Computed values

DFT-r2SCAN gives Ba4Zn (space group I4/m) (remark: without LO-TO splitting) a top zone-centre optical mode of 97 1/cm. DFT-PBEsol predicts that NiPtAl2 (space group P4/mmm) (+1.6% uniaxial strain along [001]) (remark: without LO-TO splitting) has a top zone-centre optical mode of 345 1/cm. rev-vdW-DF2 gives 1T-PdTe2 (+2% [11-20] uniaxial strain, lateral dimensions fixed) (remark: without LO-TO splitting) a top zone-centre optical mode of 174 1/cm. CHGNet 0.3.0 (machine-learned potential) gives Cs2KMoF6 (space group Fm-3m) (remark: without LO-TO splitting) a top zone-centre optical mode of 477 1/cm. DFT-PBEsol gives K2Ca2BiAs (space group P4mm) (remark: without LO-TO splitting) a top zone-centre optical mode of 208 1/cm. SevenNet-0 (machine-learned potential) predicts that MoGeO2 (space group R-3m) (-3% [11-20] uniaxial strain) (remark: without LO-TO splitting) has a top zone-centre optical mode of 599 1/cm. PET-OMAD-S (machine-learned potential) predicts that CdHg2STe2 (space group C222) (remark: without LO-TO splitting) has a top zone-centre optical mode of 212 1/cm. PBEsol+D3 gives CsRb2As (space group Fm-3m) (remark: without LO-TO splitting) a top zone-centre optical mode of 89 1/cm. DFT-r2SCAN gives Pb2ZnSn3Se6 (space group C2/m) (on the lattice of Pb2CdSn3Se6) (remark: without LO-TO splitting) a top zone-centre optical mode of 250 1/cm. DFT-r2SCAN gives B2 CoFe (space group Pm-3m) (ε_biax = -1.2% in the (110) plane) (remark: without LO-TO splitting) a top zone-centre optical mode of 296 1/cm. PET-OMat-S (machine-learned potential) predicts that Au3AgZn4 (space group R-3m) (strained +2.25% in shear between [0001] and [11-20]) (remark: without LO-TO splitting) has a top zone-centre optical mode of 151 1/cm. DFT-HSE06 predicts that Hf2NbV5S12 (space group P1) (remark: without LO-TO splitting) has a top zone-centre optical mode of 434 1/cm.